DFT results

1. InAs under +1.7% strain: golden rule with model ε(q) on k·p from HSE with spin-orbit coupling, exact exchange interpolated by composition log10(direct Auger coefficient Cp) -25.93 cm⁶/s
2. Li2BaPd2(110) slab (I4/mmm, no. 139): r²SCAN surface energy σ 0.70 J/m^2